{"formula": "LuBiF6", "sg": "P-6, #174", "xc": "r²SCAN+rVV10", "ΔEf [eV/atom]": -3.52}